First-principles data

HfZrW4 (F-43m) / r2SCAN / ΔH_f -0.2 eV per atom
Ba₂Cu₂Cd₂S₅ (C2/m) / HSE06 / ΔH_f -1.2 eV per atom
Cu₃NiTe₃Se (R3m) / revTPSS (remark: doubtful: it includes the strain energy of another functional's geometry) / ΔH_f 0.0 eV per atom
TiZrTaSe₆ (R3) / HSE06+D3(BJ) (remark: doubtful: it includes the strain energy of another functional's geometry) / ΔH_f -1.2 eV per atom
MoRh4 (I4/m) / PBEsol / ΔH_f -0.1 eV per atom
ordered B₃Al₀.₅In₀.₅Sb₃As (Fmm2) / PBEsol / ΔH_f 0.3 eV per atom
WMoSe2Te2 (Cm), sheet, 1 layer / LDA (remark: doubtful: it includes the strain energy of another functional's geometry) / ΔH_f -0.4 eV per atom
NaSr₂O₆I (Fm3̄m) / LDA / ΔH_f -2.2 eV per atom
Hf₂PSe₂ (R3̄m), 2D sheet, 1L / rVV10 / ΔH_f -1.2 eV per atom
Nb2MoWSe8 (Pm) / r²SCAN+D3(BJ) / ΔH_f -0.8 eV per atom
GeBi₂S₄ (R3̄m) / r2SCAN (remark: doubtful: it includes the strain energy of another functional's geometry) / ΔH_f -0.3 eV per atom
CaBi2O4 (Fdd2) / LDA / ΔH_f -1.7 eV per atom
Cu₂GeSe₂Te (Imm2) / SCAN+rVV10 (remark: doubtful: it includes the strain energy of another functional's geometry) / ΔH_f -0.2 eV per atom
Pd₄SiP (I4₁/amd) / optB88-vdW (remark: doubtful: it includes the strain energy of another functional's geometry) / ΔH_f -0.4 eV per atom
RbKMgH₄ (I4mm) / PBEsol+D3(BJ) (remark: doubtful: it includes the strain energy of another functional's geometry) / ΔH_f -0.3 eV per atom
Zr₃VTe₈ (R3̄m), 2D sheet, 1L / LDA (remark: doubtful: it includes the strain energy of another functional's geometry) / ΔH_f -0.6 eV per atom
MnReAu₂Ga₄ (C2/m) / HSE06 (remark: doubtful: it includes the strain energy of another functional's geometry) / ΔH_f -0.1 eV per atom
Ag2In2S3O (Pm) / PBEsol / ΔH_f -0.5 eV per atom
Cs₂Sb (Pnma) / HSE06 (remark: doubtful: it includes the strain energy of another functional's geometry) / ΔH_f -0.5 eV per atom
Bi4Te3S3 (Pmn21) / r²SCAN+D3(BJ) / ΔH_f -0.3 eV per atom
RbHg2InTe4 (I222) / LDA (remark: doubtful: it includes the strain energy of another functional's geometry) / ΔH_f -0.3 eV per atom
AuAg₄In (P3m1) / SOGGA (remark: doubtful: it includes the strain energy of another functional's geometry) / ΔH_f 0.0 eV per atom
Ru3Ga2Al (Cmmm) / LDA (remark: doubtful: it includes the strain energy of another functional's geometry) / ΔH_f -0.4 eV per atom
FrTlCl3 (Fm-3m) / PET-MAD-S 1.6+D3(BJ) (machine-learned potential) / ΔH_f -1.7 eV per atom